a free-standing (100) film of 6 cation layers cut from polar orthorhombic (Pca21) Hf0.5Zr0.5O2, polar axis c, Hf and Zr in alternate planes, 1×2 cell, bare, doped with 1 Be for Hf and 1 O vacancy per 51 Å² cell, dopants in the outermost cation layer at the face with the lower vacuum level before doping | r2SCAN on r2SCAN+rVV10 geometries (remark: not checked against measurements) | E$_{sol}$ per Be (wurtzite BeO → monoclinic HfO$_{2}$): 0.226 eV per Be | dopant-induced change in the vacuum energy difference across the slab (surface with higher E$_{vac}$ before doping minus the opposite surface): 0.01 eV
unsupported (100) nanosheet of 7 cation layers taken from cubic rock-salt MgO (Fm-3m), unpassivated slab, 3×3 in-plane supercell, 1 Be in place of Mg per 79 Å², dopants in the outermost cation plane | r2SCAN+rVV10 (remark: not checked against measurements) | solution energy (taking up wurtzite BeO and giving off rock-salt MgO): 1.532 eV per Be | ΔE$_{vac}$(doped) − ΔE$_{vac}$(undoped) with ΔE$_{vac}$ taken as dopant-side face minus far face: 0.27 eV